We ran r2SCAN+rVV10 on PbInF7 (P-1) and found that its enthalpy of formation is -2.41 eV/atom.